Calculated properties

HSE06 predicts that a Ge2PdY2(100) slab in P4/mbm, No. 127 (13.5 Å film) has a workfunction of 3.2 eV.

r²SCAN gives the (001) surface of ZrPdIn2 in Cmcm (6.9 Å film) a workfunction of 4.1 eV.

SOGGA predicts that a (100) film of Hf4TiC5 (about 7 Å thick ({310} on the underlying cubic axes), with Ge for the outermost C) has a workfunction of 3.8 eV.

r2SCAN+D3(BJ) predicts that an ordered InP0.6Sb0.4(100) slab in C2, No. 5 (4.8 Å film) has a workfunction of 4.2 eV.